Computed values

HSE06 hybrid DFT gives the As_N–Mn_Ga center in wurtzite GaN (space group P6_3mc) (charge +2, spin 1, about C3v symmetry, nucleus: Ga with 4 N at 1.93 to 2.03 Å, 3.26 Å from the atom with the most spin, mean of 6 alike) (remark: the isotropic part lacks core polarization) a principal ⁶⁹Ga hyperfine value (smallest in size) of 28.5 MHz, a principal ⁶⁹Ga hyperfine value (middle in size) of 28.6 MHz and a principal ⁶⁹Ga hyperfine value (largest in size) of 31.5 MHz.
HSE06 hybrid DFT predicts that the Ca_Ga–Ga_i center in β-Ga2O3 (charge +1, spin 1/2, on the Ga site with 6 O at a mean 2.00 Å, about C1 symmetry, nucleus: Ga with 4 O at 1.86 to 1.93 Å and 1 Ga at 2.47 Å, part of the defect, 2.47 Å from the atom with the most spin) (remark: this charge is never the stable one; the isotropic part lacks core polarization) has a principal ⁶⁹Ga hyperfine value (smallest in size) of 983 MHz, a principal ⁶⁹Ga hyperfine value (middle in size) of 990 MHz and a principal ⁶⁹Ga hyperfine value (largest in size) of 1136 MHz.